compound, case, method, remark, result
interstitial O at the asymmetric 40.5° grain boundary (5 -14 3)/(-5 -13 6) (Σ23) in bcc Mo, "site ranked 17 of 86 from the most stable by a learned potential, 0.66 solute atoms per nm²", RPBE, not checked against measurements, E_seg relative to the most stable site in bulk Mo (negative if bound) -2.00 eV
O diffusion along the coincidence interface of Mo(110) with Ta-terminated WC-type TaN(0001), "15:14 coincidence cell, rotation angle 0.4°, TaN strained by 1.4% and -0.7%", DFT (PBEsol), the same calculation in r2SCAN missed its lab check; an idealized interface, E_seg relative to the most stable bulk Mo site (negative = bound) -2.43 eV